Simulation summary

1. cubic copper (Fm-3m), Al_Cu–Cl_Cu defect pair, supercell of 108 sites, pair distance 3.77 Å, ideal sites 3.57 Å apart, 4 shared host neighbours: r2SCAN shortest Cl-Cu distance 2.51 Å, displacement of Cl off the lattice site 0.18 Å